Simulation summary

compound & case & theory & remark & (0/−1) acceptor level below the conduction band [eV] & (0/−2) transition level above the valence band [eV] & (0/−1) acceptor level above the valence band [eV] & (−1/−2) double acceptor level below the conduction band [eV] & (−1/−2) double acceptor level above the valence band [eV] \\
\hline
interstitial O in a-InGaZnO$_4$ at a reduced density of 4.75 g/cm³ & site-averaged & HSE06 (relaxed in HSE06) & a learned potential made the glass; not checked against measurements, and a related check on crystals missed & 0.78 & 1.50 & 1.90 & 1.45 & 1.22 \\